Compound  Case  Theory  Remark  Computed Eg of the thin slab before reaction, surface states included [eV]  Energy of the highest occupied state of the initial slab, referenced to vacuum [eV]  E_LUMO (slab, before reaction, vs. vacuum) [eV]  Computed electronic gap of the thin slab model at the TS geometry, counting surface states [eV]  Computed electronic band gap of the product-adsorbed thin slab, with surface states included [eV]
(2×1)-reconstructed Ge(100) surface with each dimer atom capped by a single H  etch step (*Ge)2(*GeH)Ge(CH3) + HF(g) → (*Ge)2GeF(CH3) + *GeH2 (HF breaking the Ge-Ge dimer bond), supercell cross-section 1.28 nm²  HSE06-D3(BJ)//r²SCAN+rVV10  its k-points omit Γ, so the gap may be too wide  1.75  -4.97  -3.23  1.58  1.85